First-principles data

r²SCAN+rVV10 predicts that Rb2U2HfSe6 [C2/m] has an electron mass (along b) of 0.34 m_e, an electron mass (at 15° from the normal to the bc plane) of 0.91 m_e and an electron mass (at 15° from c) of 2.0 m_e.

r²SCAN+rVV10 gives Ba3 Cl1 In1 Se4 [I4/mcm, no. 140] an electron mass (in the ab plane) of 0.53 m_e and an electron mass (along c) of 0.47 m_e.